Computed values

Within HSE, the W_Hf-Sc_Hf complex in monoclinic hafnium oxide in P2₁/c, #14 (charge +2, spin 1/2, about C1 symmetry, nucleus: W with 7 O at 1.85 to 2.25 Å, part of the defect, 3.66 Å from the atom with the most spin) (remark: transition-metal guests' couplings missed their lab check; the PAW potential made test molecules' isotropic parts too large; the isotropic part lacks core polarization; in a test radical the isotropic part was over 25% off the all-electron value) is found to have a ¹⁸³W A-tensor principal component with the smallest absolute value of -0.71 MHz, a tungsten-183 principal hyperfine parameter (middle by magnitude) of -0.97 MHz and a ¹⁸³W hyperfine coupling Azz (principal component with the largest absolute value) of -1.17 MHz.